Relaxed structures from a DFT study of these cases:
- W on Ga's site with added H near the interface of amorphous Al2O3 on β-Ga2O3(-201)
- W on Ga's site near the interface of amorphous Al2O3 on β-Ga2O3(-201)

They can include metastable forms and reference structures, such as a clean host or a free molecule. Learned potentials proposed many of the starting structures, and made any amorphous part.

A periodic cell (Al48Ga59HO162W, charge +3, net moment 1 μB), relaxed in r2SCAN:
271
Lattice="10.5862 0 0 0.3246 10.5813 0 0 0 25.3893" pbc="T T T"
Al 0.482 9.92 0.022
Ga 5.998 8.672 0.133
Ga 3.704 6.647 0.214
Ga 9.899 2.24 0.35
Ga 7.841 0.137 0.418
Ga 1.711 4.221 0.448
O 3.397 4.849 0.815
O 5.472 6.933 0.782
O 7.626 9.071 1.043
O 1.003 2.659 1.087
O 0.426 5.509 1.063
O 8.421 6.132 1.142
O 4.787 9.947 1.098
O 9.607 0.458 1.173
O 3.901 1.905 1.239
O 6.223 4.015 1.159
O 6.673 1.429 1.261
O 2.633 7.683 1.272
O 10.509 8.48 1.293
O 1.869 10.419 1.304
O 8.827 3.373 1.396
Ga 6.477 5.87 2.011
Ga 4.36 3.753 2.078
Ga 3.234 9.266 2.148
Ga 2.101 1.589 2.224
Ga 1.061 7.173 2.221
Ga 8.716 8.008 2.171
Ga 5.09 0.783 2.411
Ga 7.289 2.889 2.474
Ga 9.404 4.936 2.451
Ga 10.865 10.101 2.617
O 4.961 5.296 3.131
O 2.786 3.199 3.166
O 9.918 6.703 3.245
O 7.147 7.342 3.152
O 3.337 0.371 3.29
O 5.526 2.513 3.33
O 7.691 4.628 3.345
O 2.084 6.03 3.431
O 4.299 8.185 3.42
O 1.511 8.818 3.392
O 0.654 1.061 3.489
O 9.288 9.428 3.454
O 6.468 10.25 3.515
O 8.339 1.763 3.603
O 10.533 3.929 3.569
Ga 3.801 6.487 3.932
Ga 1.675 4.351 4.049
Ga 6.008 8.521 3.986
Ga 7.818 0.088 4.126
Ga 10.031 2.255 4.122
Ga 3.209 0.505 5.133
Ga 9.773 6.875 5.101
Ga 5.398 2.634 5.175
Ga 7.583 4.76 5.182
Ga 1.397 8.943 5.219
O 4.896 0.958 5.737
O 9.275 5.213 5.745
O 7.082 3.088 5.769
O 0.853 7.282 5.76
O 3.067 9.431 5.774
O 1.51 4.481 5.93
O 6.431 5.944 5.943
O 3.677 6.595 5.862
O 8.627 8.042 5.938
O 5.873 8.696 5.885
O 7.702 0.251 5.978
O 2.087 1.697 5.967
O 9.892 2.385 5.982
O 4.248 3.821 5.951
O 10.813 10.152 5.975
Ga 0.515 1.126 6.947
Ga 2.697 3.236 6.944
Ga 4.873 5.37 6.911
Ga 1.919 6.222 6.929
Ga 7.068 7.482 6.919
Ga 4.116 8.328 6.912
Ga 9.243 9.583 6.943
Ga 6.273 10.461 6.937
Ga 8.13 2.012 6.976
Ga 10.317 4.134 6.956
O 9.332 0.77 7.984
O 6.579 1.416 8.008
O 0.941 2.894 7.982
O 8.773 3.546 8.021
O 3.122 5.01 7.978
O 0.382 5.642 8.031
O 5.289 7.105 7.964
O 2.55 7.751 7.987
O 7.47 9.217 7.968
O 4.745 9.856 7.988
O 1.534 0.076 8.227
O 3.719 2.196 8.237
O 5.892 4.328 8.236
O 8.078 6.434 8.22
O 10.258 8.54 8.223
Ga 3.255 0.483 8.691
Ga 5.429 2.626 8.73
Ga 7.604 4.747 8.734
Ga 9.784 6.85 8.726
Ga 1.383 8.96 8.704
Ga 9.185 0.918 9.816
Ga 0.794 3.03 9.814
Ga 3.004 5.124 9.809
Ga 5.185 7.241 9.803
Ga 7.34 9.37 9.806
O 0.286 1.365 10.422
O 2.481 3.468 10.441
O 6.853 7.703 10.436
O 9.012 9.832 10.422
O 4.67 5.591 10.466
O 3.115 0.587 10.586
O 8.035 2.114 10.627
O 5.29 2.774 10.63
O 7.518 4.893 10.633
O 9.679 7.004 10.628
O 1.24 9.072 10.601
O 6.18 10.568 10.604
O 10.26 4.221 10.67
O 4.019 8.39 10.654
O 1.908 6.25 10.813
Ga 3.534 2.289 11.517
Ga 1.331 0.251 11.578
Ga 6.486 1.515 11.618
Ga 8.687 3.636 11.63
Ga 5.808 4.512 11.563
Ga 0.216 5.786 11.646
Ga 2.428 7.914 11.612
Ga 10.063 8.75 11.612
Ga 4.653 9.954 11.593
Ga 7.916 6.646 11.658
O 2.009 1.76 12.618
O 4.106 3.971 12.606
O 10.708 10.257 12.633
O 4.711 1.193 12.686
O 6.899 3.319 12.713
O 6.362 6.036 12.677
O 8.55 8.167 12.677
O 2.866 9.581 12.66
O 7.499 0.462 12.845
O 9.677 2.554 12.847
O 9.146 5.423 12.758
O 0.7 7.497 12.788
O 5.699 8.943 12.847
O 1.285 4.586 12.917
O 3.546 6.857 13.026
Ga 9.201 0.862 13.354
Ga 0.785 2.835 13.405
W 2.963 5.14 13.412
Ga 7.394 9.367 13.416
Ga 5.326 7.292 13.469
Al 2.779 9.796 14.425
Al 4.637 1.244 14.492
Al 6.844 3.414 14.514
Al 9.083 5.512 14.58
Al 0.46 7.66 14.585
O 4.417 10.191 14.943
O 6.253 1.799 14.986
O 1.259 0.253 15.136
O 8.499 3.902 15.064
O 10.729 5.993 15.132
H 2.839 7.492 15.067
O 2.172 8.197 15.085
O 9.064 0.988 15.186
O 0.719 2.947 15.219
O 5.577 4.57 15.193
O 2.812 5.213 15.232
O 3.476 2.381 15.308
O 7.936 6.697 15.279
O 5.242 7.395 15.322
O 7.235 9.495 15.257
O 9.967 8.773 15.427
Al 1.806 1.725 16.022
Al 6.377 6.116 15.963
Al 7.267 0.71 16.123
Al 9.591 2.752 16.201
Al 4.094 3.868 16.161
Al 5.508 9.103 16.199
Al 10.463 10.377 16.229
Al 8.379 8.329 16.406
Al 1.239 5.24 16.56
O 5.61 0.173 17.039
O 7.938 2.279 17.032
O 0.073 1.442 17.109
O 10.448 4.2 17.214
O 8.696 10.213 17.231
O 6.691 8.083 17.33
O 3.925 9.117 17.317
O 2.693 4.312 17.38
O 6.84 5.224 17.395
O 1.383 6.877 17.402
O 1.028 9.584 17.496
O 2.577 1.129 17.558
O 5.062 3.455 17.682
O 9.17 7.144 17.664
Al 2.336 8.399 17.694
Al 4.076 0.231 17.939
Al 6.943 3.354 18.11
Al 1.018 0.571 18.346
Al 8.104 5.886 18.38
Al 3.809 4.143 18.749
Al 10.645 7.334 18.661
Al 7.821 0.519 18.849
Al 10.166 4.067 18.955
O 8.414 4.216 18.975
Al 6.652 8.271 19.13
O 6.636 1.874 19.171
O 2.324 8.057 19.495
O 10.65 5.729 19.56
O 4.37 0.469 19.677
O 4.207 5.586 19.657
O 7.479 6.791 19.738
O 4.988 8.364 19.742
O 7.603 9.608 19.704
O 9.217 0.678 19.848
O 0.488 2.847 19.828
O 10.359 8.556 19.892
O 1.217 0.183 19.979
O 3.475 2.952 19.991
Al 3.711 7.199 20.167
Al 5.228 2.064 20.297
Al 1.944 3.063 20.838
Al 4.446 9.74 20.822
Al 10.553 1.263 20.946
O 5.829 3.708 20.945
Al 1.269 9.127 20.865
Al 9.086 9.588 20.894
Al 0.33 5.814 21.321
Al 5.058 5.279 21.364
Al 7.999 6.479 21.421
O 1.668 4.656 21.663
O 9.255 5.22 21.831
O 4.119 6.846 21.83
O 2.944 9.408 21.77
O 0.978 7.336 21.933
O 8.687 8.016 21.916
O 10.619 10.209 21.907
O 5.415 1.46 21.979
O 1.574 1.818 21.966
O 6.427 6.222 22.097
O 5.575 9.313 22.099
O 9.508 2.193 22.226
O 8.171 10.549 22.295
O 4.298 4.373 22.749
Al 6.193 0.062 22.763
Al 5.624 3.114 22.778
Al 8.907 3.716 22.909
Al 5.518 7.639 22.855
Al 9.267 0.643 23.238
Al 2.664 4.742 23.176
O 7.208 3.691 23.484
Al 3.138 9.405 23.573
Al 1.759 1.708 23.696
Al 1.026 7.371 23.695
Al 8.662 8.27 23.681
O 6.956 7.951 23.995
O 3.085 0.526 24.099
O 2.076 3.397 24.153
O 2.225 6.133 24.188
O 9.916 7.02 24.195
O 4.3 8.155 24.196
O 1.549 8.949 24.241
O 0.253 1.012 24.352
O 5.295 2.406 24.415
O 9.78 4.135 24.401
O 9.432 9.713 24.394
O 6.239 10.489 24.513
O 8.28 1.657 24.665
Al 4.516 0.96 25.153
Al 6.844 2.875 25.154
Al 9.621 5.653 25.279

A periodic cell (Al48Ga59HO162W, charge +2, net moment 2 μB), relaxed in r2SCAN:
271
Lattice="10.5862 0 0 0.3246 10.5813 0 0 0 25.3893" pbc="T T T"
Al 0.455 9.938 0.031
Ga 5.968 8.679 0.129
Ga 3.678 6.654 0.215
Ga 7.826 0.143 0.422
Ga 9.879 2.256 0.353
Ga 1.689 4.231 0.454
O 3.377 4.854 0.829
O 5.444 6.942 0.793
O 7.601 9.075 1.043
O 0.983 2.671 1.104
O 0.396 5.514 1.081
O 4.762 9.945 1.106
O 9.588 0.469 1.186
O 3.881 1.907 1.244
O 6.211 4.015 1.159
O 8.387 6.134 1.169
O 6.649 1.428 1.268
O 2.612 7.685 1.288
O 10.487 8.489 1.311
O 1.848 10.427 1.318
O 8.827 3.381 1.427
Ga 6.462 5.881 2.015
Ga 4.345 3.756 2.084
Ga 2.082 1.595 2.232
Ga 1.041 7.178 2.235
Ga 8.694 8.019 2.18
Ga 3.216 9.27 2.158
Ga 5.076 0.784 2.41
Ga 7.277 2.893 2.474
Ga 9.392 4.94 2.475
Ga 10.847 10.107 2.628
O 4.949 5.3 3.135
O 2.776 3.2 3.177
O 7.129 7.351 3.162
O 3.325 0.374 3.3
O 5.514 2.518 3.334
O 9.903 6.708 3.26
O 7.678 4.631 3.363
O 2.072 6.032 3.443
O 4.285 8.189 3.432
O 1.496 8.823 3.404
O 0.638 1.066 3.5
O 9.268 9.435 3.463
O 6.453 10.255 3.522
O 8.325 1.768 3.613
O 10.524 3.934 3.593
Ga 3.79 6.49 3.941
Ga 5.993 8.528 4.002
Ga 7.801 0.095 4.139
Ga 10.017 2.259 4.137
Ga 1.668 4.352 4.063
Ga 3.212 0.501 5.146
Ga 9.772 6.875 5.118
Ga 5.4 2.634 5.181
Ga 7.588 4.758 5.201
Ga 1.396 8.945 5.232
O 4.901 0.957 5.741
O 7.084 3.084 5.776
O 9.281 5.213 5.761
O 0.856 7.281 5.767
O 3.07 9.425 5.783
O 1.514 4.481 5.944
O 3.679 6.595 5.872
O 8.627 8.043 5.949
O 5.873 8.698 5.9
O 7.703 0.25 5.989
O 2.086 1.696 5.973
O 9.894 2.385 5.997
O 4.249 3.824 5.952
O 6.436 5.95 5.95
O 10.815 10.155 5.982
Ga 4.884 5.37 6.916
Ga 1.923 6.224 6.935
Ga 7.072 7.483 6.939
Ga 4.119 8.333 6.935
Ga 0.52 1.124 6.964
Ga 8.134 2.015 6.995
Ga 2.703 3.229 6.95
Ga 10.32 4.134 6.982
Ga 9.247 9.584 6.955
Ga 6.275 10.464 6.956
O 9.343 0.767 7.995
O 6.583 1.417 8.01
O 0.95 2.895 7.999
O 8.767 3.554 8.026
O 3.133 5.01 7.977
O 0.399 5.646 8.049
O 5.295 7.108 7.978
O 2.553 7.74 8.007
O 7.479 9.216 7.981
O 4.743 9.868 7.993
O 1.551 0.07 8.232
O 3.731 2.198 8.24
O 5.9 4.324 8.234
O 8.09 6.426 8.227
O 10.273 8.533 8.218
Ga 3.263 0.491 8.733
Ga 9.791 6.85 8.743
Ga 1.392 8.961 8.727
Ga 5.44 2.624 8.75
Ga 7.604 4.748 8.772
Ga 9.225 0.893 9.835
Ga 0.811 3.032 9.84
Ga 3.067 5.091 9.798
Ga 5.2 7.253 9.825
Ga 7.377 9.357 9.828
O 0.327 1.352 10.419
O 6.883 7.685 10.43
O 9.059 9.802 10.421
O 2.507 3.466 10.453
O 4.71 5.585 10.466
O 3.141 0.617 10.614
O 8.07 2.092 10.623
O 5.332 2.755 10.635
O 10.236 4.222 10.634
O 9.726 6.994 10.636
O 4.039 8.435 10.628
O 1.265 9.038 10.613
O 6.215 10.561 10.599
O 7.515 4.881 10.66
O 2.056 6.125 11.043
Ga 1.364 0.301 11.636
Ga 6.527 1.495 11.623
Ga 3.582 2.318 11.59
Ga 8.7 3.61 11.643
Ga 5.811 4.484 11.636
Ga 4.691 9.976 11.618
Ga 10.741 5.759 11.688
Ga 7.888 6.638 11.701
Ga 2.478 7.991 11.664
Ga 10.099 8.733 11.655
O 2.021 1.829 12.636
O 10.734 10.266 12.631
O 4.757 1.156 12.693
O 6.97 3.276 12.722
O 4.189 3.916 12.657
O 6.33 6.046 12.692
O 8.558 8.159 12.667
O 2.877 9.651 12.675
O 7.548 0.437 12.838
O 9.734 2.546 12.848
O 9.101 5.426 12.771
O 0.713 7.511 12.824
O 5.74 8.927 12.84
W 2.894 5.27 12.908
O 1.112 4.654 12.962
O 3.513 7.065 13.057
Ga 9.239 0.868 13.369
Ga 7.423 9.353 13.442
Ga 0.821 2.906 13.476
Ga 5.286 7.301 13.503
Al 4.678 1.189 14.501
Al 6.951 3.342 14.528
Al 2.787 9.734 14.463
Al 9.142 5.495 14.597
Al 0.556 7.659 14.645
O 4.455 10.135 14.933
O 6.303 1.74 14.977
O 3.224 5.175 14.977
O 1.304 0.29 15.129
O 8.598 3.863 15.064
O 9.087 0.989 15.199
O 5.768 4.5 15.207
O 0.196 5.967 15.163
H 3.54 6.067 15.213
O 2.159 8.241 15.217
O 3.539 2.326 15.311
O 0.78 2.99 15.295
O 8.019 6.678 15.311
O 7.257 9.475 15.275
O 5.309 7.321 15.355
O 9.973 8.766 15.425
Al 6.473 6.048 15.945
Al 1.875 1.732 16.024
Al 4.173 3.867 16.03
Al 7.277 0.682 16.146
Al 5.547 9.058 16.2
Al 10.466 10.373 16.22
Al 9.615 2.727 16.256
Al 8.444 8.31 16.467
Al 1.153 5.181 16.59
O 7.939 2.288 17.05
O 5.62 0.144 17.056
O 0.085 1.401 17.137
Al 2.304 8.348 17.054
O 2.682 4.306 17.223
O 10.4 4.169 17.277
O 3.929 9.072 17.268
O 8.703 10.219 17.255
O 6.922 5.245 17.426
O 1.444 6.802 17.368
O 6.733 8.09 17.358
O 1.018 9.515 17.465
O 2.596 1.078 17.557
O 5.063 3.518 17.631
O 9.284 7.183 17.727
Al 4.077 0.162 17.937
Al 6.946 3.404 18.115
Al 1.056 0.479 18.318
Al 8.182 5.943 18.417
Al 3.758 4.156 18.651
Al 0.282 7.423 18.746
Al 7.771 0.533 18.865
Al 10.136 4.085 19.02
O 8.398 4.247 19.052
Al 6.6 8.276 19.143
O 6.589 1.906 19.156
O 4.126 5.582 19.613
O 10.665 5.74 19.585
O 2.076 7.927 19.583
O 4.336 0.459 19.677
O 4.891 8.361 19.709
O 7.523 9.635 19.729
O 7.454 6.817 19.753
O 9.136 0.699 19.901
O 0.447 2.859 19.874
O 3.427 2.97 19.918
O 10.273 8.597 19.944
O 1.159 0.177 19.974
Al 3.578 7.193 20.108
Al 5.175 2.078 20.273
Al 1.927 3.076 20.832
Al 4.392 9.726 20.814
Al 10.519 1.272 20.934
O 5.767 3.721 20.939
Al 1.211 9.114 20.873
Al 9.034 9.607 20.904
Al 4.992 5.3 21.324
Al 0.304 5.824 21.341
Al 7.959 6.496 21.431
O 1.639 4.66 21.681
O 4.063 6.859 21.781
O 2.895 9.418 21.773
O 9.22 5.237 21.852
O 8.627 8.033 21.946
O 10.586 10.241 21.937
O 5.37 1.477 21.966
O 1.578 1.824 21.963
O 0.9 7.336 22.001
O 6.373 6.226 22.085
O 5.53 9.314 22.089
O 9.492 2.212 22.247
O 8.128 10.566 22.322
O 4.26 4.398 22.748
Al 6.141 0.074 22.75
Al 5.585 3.135 22.759
Al 5.463 7.637 22.834
Al 8.877 3.73 22.912
Al 9.242 0.653 23.234
Al 2.628 4.752 23.183
O 7.174 3.696 23.479
Al 3.092 9.404 23.568
Al 1.732 1.714 23.69
Al 0.973 7.372 23.742
Al 8.613 8.283 23.7
O 6.902 7.953 23.999
O 3.047 0.523 24.107
O 2.049 3.401 24.165
O 2.181 6.129 24.221
O 9.86 7.035 24.244
O 4.251 8.143 24.189
O 1.514 8.952 24.269
O 0.228 1.027 24.368
O 5.255 2.416 24.406
O 9.741 4.14 24.42
O 9.397 9.728 24.412
O 6.191 10.496 24.506
O 8.252 1.675 24.683
Al 4.48 0.968 25.146
Al 6.806 2.877 25.139
Al 9.58 5.653 25.303

A periodic cell (Al48Ga59HO162W, charge +2, net moment 2 μB), relaxed in r2SCAN:
271
Lattice="10.5862 0 0 0.3246 10.5813 0 0 0 25.3893" pbc="T T T"
Al 0.484 9.921 0.021
Ga 5.997 8.674 0.129
Ga 3.702 6.65 0.212
Ga 7.842 0.138 0.418
Ga 9.898 2.241 0.351
Ga 1.71 4.223 0.448
O 3.396 4.851 0.815
O 5.472 6.933 0.777
O 7.627 9.07 1.039
O 1.002 2.659 1.085
O 0.426 5.511 1.063
O 8.421 6.133 1.142
O 4.786 9.947 1.099
O 9.609 0.458 1.172
O 3.899 1.905 1.239
O 6.22 4.016 1.163
O 6.672 1.43 1.263
O 2.632 7.685 1.273
O 10.51 8.48 1.294
O 1.869 10.419 1.304
O 8.821 3.375 1.393
Ga 6.473 5.872 2.014
Ga 4.358 3.754 2.081
Ga 2.099 1.59 2.226
Ga 1.061 7.174 2.227
Ga 8.715 8.008 2.172
Ga 3.234 9.266 2.154
Ga 5.088 0.782 2.415
Ga 7.287 2.888 2.48
Ga 9.399 4.937 2.455
Ga 10.864 10.1 2.619
O 4.957 5.298 3.13
O 7.143 7.343 3.149
O 2.781 3.2 3.163
O 9.915 6.703 3.247
O 3.335 0.371 3.292
O 5.522 2.513 3.332
O 7.688 4.629 3.348
O 2.085 6.026 3.428
O 4.302 8.181 3.417
O 1.51 8.819 3.396
O 9.284 9.429 3.45
O 0.651 1.062 3.485
O 6.47 10.246 3.511
O 8.342 1.758 3.598
O 10.533 3.923 3.562
Ga 3.799 6.487 3.943
Ga 6.007 8.52 3.997
Ga 7.817 0.086 4.134
Ga 10.03 2.254 4.131
Ga 1.672 4.35 4.055
Ga 3.206 0.503 5.14
Ga 9.77 6.871 5.109
Ga 5.392 2.633 5.182
Ga 7.578 4.759 5.19
Ga 1.395 8.941 5.229
O 4.899 0.951 5.727
O 9.276 5.204 5.735
O 0.856 7.274 5.75
O 7.083 3.08 5.757
O 3.072 9.424 5.764
O 4.24 3.823 5.946
O 1.505 4.477 5.93
O 6.424 5.946 5.942
O 3.676 6.593 5.864
O 8.623 8.04 5.938
O 5.872 8.693 5.89
O 7.702 0.245 5.98
O 2.079 1.696 5.964
O 9.889 2.38 5.985
O 10.809 10.152 5.971
Ga 4.867 5.369 6.922
Ga 1.913 6.221 6.939
Ga 7.066 7.478 6.933
Ga 4.111 8.329 6.925
Ga 6.271 10.458 6.945
Ga 0.514 1.12 6.961
Ga 8.126 2.009 6.983
Ga 2.69 3.235 6.953
Ga 10.308 4.131 6.967
Ga 9.246 9.576 6.956
O 9.331 0.764 7.987
O 6.571 1.416 7.994
O 0.934 2.889 7.986
O 8.756 3.549 8.011
O 3.115 5.008 7.979
O 0.373 5.642 8.021
O 5.284 7.104 7.974
O 2.545 7.753 7.979
O 7.471 9.211 7.973
O 4.738 9.86 7.984
O 1.539 0.06 8.222
O 3.719 2.187 8.223
O 5.891 4.32 8.224
O 8.083 6.423 8.213
O 10.27 8.526 8.22
Ga 3.25 0.483 8.711
Ga 5.424 2.622 8.736
Ga 9.782 6.844 8.75
Ga 1.388 8.95 8.744
Ga 7.595 4.746 8.755
Ga 9.194 0.901 9.828
Ga 0.79 3.028 9.828
Ga 2.983 5.134 9.821
Ga 5.173 7.234 9.824
Ga 7.346 9.351 9.819
O 0.296 1.353 10.416
O 2.481 3.469 10.436
O 6.853 7.683 10.43
O 9.024 9.81 10.417
O 4.654 5.58 10.469
O 3.117 0.596 10.594
O 8.036 2.1 10.612
O 5.303 2.745 10.614
O 10.224 4.221 10.633
O 7.489 4.887 10.641
O 9.668 6.994 10.636
O 1.252 9.071 10.624
O 6.182 10.55 10.596
O 4.013 8.39 10.667
O 1.875 6.285 10.762
Ga 3.542 2.299 11.545
Ga 1.334 0.254 11.603
Ga 6.489 1.499 11.61
Ga 8.669 3.631 11.627
Ga 5.775 4.495 11.598
Ga 0.217 5.769 11.645
Ga 10.069 8.736 11.634
Ga 4.65 9.958 11.609
Ga 7.891 6.635 11.686
Ga 2.437 7.887 11.668
O 1.996 1.783 12.623
O 4.189 3.856 12.613
O 10.701 10.262 12.637
O 4.721 1.153 12.687
O 6.927 3.3 12.707
O 6.312 6.044 12.681
O 8.533 8.164 12.675
O 2.863 9.607 12.676
O 7.501 0.447 12.837
O 9.673 2.552 12.83
O 9.117 5.421 12.756
O 0.671 7.521 12.79
O 5.687 8.931 12.848
O 1.227 4.627 12.872
O 3.435 6.93 13.129
Ga 9.198 0.868 13.354
Ga 0.774 2.897 13.385
W 2.994 5.046 13.413
Ga 7.375 9.355 13.416
Ga 5.228 7.288 13.46
Al 2.781 9.797 14.441
Al 4.642 1.249 14.492
Al 6.857 3.405 14.504
Al 9.104 5.509 14.578
Al 0.463 7.665 14.588
H 2.795 7.486 14.919
O 6.265 1.792 14.979
O 4.422 10.197 14.957
O 1.263 0.258 15.15
O 8.511 3.899 15.06
O 10.744 5.999 15.127
O 2.165 8.207 15.117
O 9.069 0.994 15.186
O 0.72 2.948 15.207
O 5.602 4.562 15.169
O 3.483 2.387 15.309
O 2.887 5.238 15.332
O 7.963 6.696 15.281
O 5.286 7.406 15.32
O 7.248 9.503 15.258
O 9.97 8.781 15.429
Al 6.39 6.095 15.915
Al 1.821 1.743 16.01
Al 7.28 0.71 16.114
Al 4.052 3.925 16.141
Al 9.606 2.763 16.197
Al 5.527 9.096 16.195
Al 10.474 10.385 16.221
Al 8.389 8.329 16.4
Al 1.298 5.229 16.525
O 5.629 0.177 17.044
O 7.945 2.282 17.034
O 0.084 1.446 17.114
O 10.453 4.211 17.195
O 8.709 10.225 17.234
O 6.715 8.108 17.338
O 3.946 9.114 17.322
O 2.644 4.249 17.438
O 6.849 5.237 17.375
O 1.396 6.863 17.41
O 2.594 1.123 17.549
O 1.041 9.575 17.489
O 5.059 3.489 17.665
O 9.183 7.157 17.664
Al 2.352 8.383 17.651
Al 4.092 0.228 17.929
Al 6.939 3.373 18.085
Al 1.045 0.561 18.324
Al 8.11 5.899 18.361
Al 10.664 7.338 18.65
Al 3.805 4.131 18.748
Al 7.816 0.536 18.834
Al 10.176 4.082 18.931
O 8.419 4.231 18.963
Al 6.663 8.282 19.123
O 6.63 1.896 19.164
O 2.336 8.072 19.482
O 10.653 5.737 19.561
O 4.377 0.468 19.674
O 4.204 5.578 19.663
O 7.484 6.797 19.73
O 5 8.36 19.746
O 7.601 9.625 19.707
O 0.479 2.866 19.838
O 9.197 0.689 19.862
O 10.366 8.564 19.886
O 1.207 0.201 19.968
O 3.489 2.949 20.009
Al 3.714 7.199 20.153
Al 5.231 2.07 20.298
Al 1.944 3.067 20.831
Al 1.274 9.141 20.844
Al 4.449 9.738 20.811
Al 10.545 1.278 20.932
Al 9.088 9.601 20.881
O 5.835 3.713 20.963
Al 0.332 5.814 21.315
Al 5.058 5.285 21.362
Al 8.002 6.484 21.408
O 1.672 4.659 21.665
O 9.255 5.225 21.834
O 4.118 6.854 21.824
O 2.943 9.419 21.763
O 0.979 7.334 21.931
O 8.689 8.021 21.908
O 10.622 10.219 21.902
O 5.421 1.467 21.983
O 1.573 1.825 21.965
O 6.43 6.23 22.09
O 5.569 9.321 22.101
O 9.507 2.199 22.231
O 8.172 10.546 22.305
Al 6.193 0.067 22.762
Al 5.628 3.123 22.78
O 4.303 4.387 22.761
Al 5.518 7.644 22.847
Al 8.908 3.724 22.909
Al 9.273 0.644 23.233
Al 2.665 4.747 23.175
O 7.212 3.698 23.494
Al 3.139 9.41 23.564
Al 1.759 1.712 23.691
Al 1.026 7.374 23.689
Al 8.662 8.278 23.669
O 6.956 7.958 23.99
O 3.086 0.53 24.097
O 2.077 3.4 24.154
O 2.225 6.137 24.189
O 9.916 7.026 24.195
O 4.3 8.159 24.193
O 1.552 8.952 24.239
O 0.255 1.015 24.353
O 5.298 2.41 24.418
O 9.783 4.141 24.403
O 9.438 9.715 24.394
O 6.238 10.492 24.514
O 8.281 1.658 24.668
Al 4.517 0.964 25.153
Al 6.847 2.878 25.159
Al 9.622 5.659 25.279
